First-principles data

Formula & Symmetry & System & Method & CBM depth below vacuum [eV] \\
\hline
RbBeCl$_{3}$ & Cmc2$_{1}$ & (010) facet, 20.6 Å film & HSE12s & 1.4 \\